crystal & symmetry & theory & result & experiment \\
\hline
B2 Ca2 Fe1 O6 & No. 14 & PBE+U & lattice parameter a 5.792 Å; lattice parameter b 8.496 Å; lattice constant c 6.076 Å; lattice angle β of the conventional cell 118.0 degrees & - \\
zinc-blende CdSe & - & DFT-PBE & lattice parameter a 6.197 Å; density ρ 5.342 g/cm^3; ⟨d$_{NN}$⟩ 2.683 Å & a = 6.05 Å (β (cubic)), density 5.67 g/cm³ (zincblende) \\